Within r2SCAN, YSbV2O8 in I-4m2 is found to have a mean electron effective mass of 1.55 electron masses.

MgTiRhIn in F-43m was studied in r2SCAN, where its mean electron effective mass equals 1.22 electron masses.

PbZn3O4 in P-4m2 was studied in revTPSS, where its mean electron effective mass equals 0.18 electron masses.

Within PBEsol, Na2MoF5 in P4/mmm (remark: not the ground state) is found to have a mean electron effective mass of 0.62 electron masses.

LiScNiPb in F-43m was studied in rVV10, where its mean electron effective mass equals 1.14 electron masses.

Within r2SCAN, SrLaAuS3 in Cmcm is found to have a mean electron effective mass of 0.30 electron masses.

Within HISS, Sc6InN7 in Immm is found to have a mean electron effective mass of 0.33 electron masses.

Ba2CdO3 in P-3m1 was studied in r2SCAN, where its mean electron effective mass equals 0.39 electron masses.